Computed values

Task: estimate the DFT-r2SCAN result for the chromium gallium carbide(11-20) surface (space group R3m) (4.2 Å slab).
Answer: DOS within ~0.2 eV of E<sub>F</sub> 0.483 states/eV per atom, DOS spin polarization near E<sub>F</sub> 36.46 % and largest local magnetic moment (spin contribution) 2.526 μB

Q: What does vdW-DF-cx give for the (100) surface of LaNi2SnP (space group P4/nmm) (4.3 Å film) (remark: doubtful)?
A: The DOS within ~0.2 eV of E<sub>F</sub> is 0.807 states/eV per atom.

Task: estimate the DFT-HSE06 result for the Al<sub>3</sub>Co(100) surface (space group P4<sub>2</sub>/mnm) (6.2 Å slab).
Answer: DOS within ~0.2 eV of E<sub>F</sub> 0.357 states/eV per atom

Task: estimate the vdW-DF2 result for the In<sub>5</sub>TaTi<sub>6</sub>(010) surface (space group Cmmm) (6.6 Å slab).
Answer: DOS within ~0.2 eV of E<sub>F</sub> 1.539 states/eV per atom

Q: What does DFT-HSE06 give for the (001) surface of CrCu8 (space group I4/mmm) (3.6 Å film)?
A: The DOS within ~0.2 eV of E<sub>F</sub> is 0.296 states/eV per atom and the largest local magnetic moment (spin contribution) is 4.085 μB.

Q: What does DFT-PBEsol give for a sheet of FeCoPI (space group Pmm2) (3 layers)?
A: The DOS within ~0.2 eV of E<sub>F</sub> is 0.626 states/eV per atom.

Q: What does vdW-DF3-opt1 give for the (100) surface of Ta2WB2 (space group P4/mbm) (9.1 Å film)?
A: The DOS within ~0.2 eV of E<sub>F</sub> is 0.535 states/eV per atom.

Task: estimate the DFT-PBEsol result for the Sn<sub>2</sub>Au<sub>3</sub>Ge<sub>2</sub>(001) surface (space group C2/m) (12.5 Å slab).
Answer: DOS within ~0.2 eV of E<sub>F</sub> 0.456 states/eV per atom

Q: What does DFT-HSE06 give for the SnAu<sub>3</sub>Mg<sub>2</sub>Sr<sub>3</sub>(010) surface (space group Amm2) (13.5 Å slab)?
A: The DOS within ~0.2 eV of E<sub>F</sub> is 0.516 states/eV per atom.

Task: estimate the DFT-r2SCAN result for the strontium copper tungstate(100) surface (space group I4/m) (8.0 Å slab).
Answer: DOS within ~0.2 eV of E<sub>F</sub> 0.179 states/eV per atom, DOS spin polarization near E<sub>F</sub> -91.95 % and largest local magnetic moment (spin contribution) 0.601 μB

Task: estimate the r2SCAN+SOC result for the InCuAgHf(110) surface (space group F-43m) (9.2 Å slab) (remark: doubtful).
Answer: DOS within ~0.2 eV of E<sub>F</sub> 0.516 states/eV per atom

Q: What does HSE12s give for Ba<sub>3</sub>As (space group R-3m)?
A: The DOS within ~0.2 eV of E<sub>F</sub> is 0.898 states/eV per atom and the ⟨v<sub>F</sub>⟩ is 2.385 10⁵ m/s.

Task: estimate the DFT-PBEsol result for the (100) surface of Cr2As (space group P4/nmm) (8.7 Å film) (remark: doubtful).
Answer: DOS within ~0.2 eV of E<sub>F</sub> 0.797 states/eV per atom, DOS spin polarization near E<sub>F</sub> 11.02 % and largest local magnetic moment (spin contribution) 2.802 μB

Task: estimate the DFT-r2SCAN result for the Zn<sub>2</sub>Ni<sub>3</sub>Mn(10-10) surface (space group P-3m1) (3.5 Å slab).
Answer: DOS within ~0.2 eV of E<sub>F</sub> 0.543 states/eV per atom and DOS spin polarization near E<sub>F</sub> -18.46 %

Q: What does DFT-HSE06 give for the CdPdCa(010) surface (space group Pnma) (8.6 Å slab) (remark: doubtful)?
A: The DOS within ~0.2 eV of E<sub>F</sub> is 0.409 states/eV per atom.

Q: What does SOGGA give for MnCoZn2 (space group I4/mmm)?
A: The DOS within ~0.2 eV of E<sub>F</sub> is 0.484 states/eV per atom, the ⟨v<sub>F</sub>⟩ is 4.504 10⁵ m/s, the DOS spin polarization near E<sub>F</sub> is -29.99 % and the largest local magnetic moment (spin contribution) is 3.320 μB.

Q: What does DFT-PBEsol give for the Ir<sub>2</sub>CaO<sub>6</sub>(11-20) surface (space group P-31m) (10.5 Å slab)?
A: The DOS within ~0.2 eV of E<sub>F</sub> is 0.547 states/eV per atom, the DOS spin polarization near E<sub>F</sub> is 27.51 % and the largest local magnetic moment (spin contribution) is 0.590 μB.

Q: What does DFT-r2SCAN give for CrBaS<sub>3</sub> (space group P6<sub>3</sub>/mmc)?
A: The DOS within ~0.2 eV of E<sub>F</sub> is 0.798 states/eV per atom, the DOS spin polarization near E<sub>F</sub> is 82.74 % and the largest local magnetic moment (spin contribution) is 2.331 μB.

Task: estimate the DFT-PBEsol result for the Ti<sub>6</sub>CN<sub>2</sub>(001) surface (space group P4<sub>2</sub>/mnm) (18.2 Å slab).
Answer: DOS within ~0.2 eV of E<sub>F</sub> 0.720 states/eV per atom

Task: estimate the DFT-r2SCAN result for a (110) film of Sc4RhGa3 (about 9 Å thick).
Answer: DOS within ~0.2 eV of E<sub>F</sub> 0.677 states/eV per atom

Task: estimate the rev-vdW-DF2 result for ZrCrB (space group P4/nmm).
Answer: DOS within ~0.2 eV of E<sub>F</sub> 0.642 states/eV per atom

Q: What does HISS give for the (110) surface of YRhPdIn (space group F-43m) (4.7 Å film)?
A: The DOS within ~0.2 eV of E<sub>F</sub> is 0.405 states/eV per atom.

Task: estimate the optPBE-vdW result for a slab model of the (100) surface of Zn<sub>5</sub>Ag<sub>4</sub> (≈8-Å-thick layer, film plane {110} in the underlying cubic frame, outermost Ag exchanged for Mg) (remark: doubtful).
Answer: DOS within ~0.2 eV of E<sub>F</sub> 0.337 states/eV per atom

Q: What does WC give for Mo<sub>5</sub>Nb (space group C2/m)?
A: The DOS within ~0.2 eV of E<sub>F</sub> is 0.540 states/eV per atom.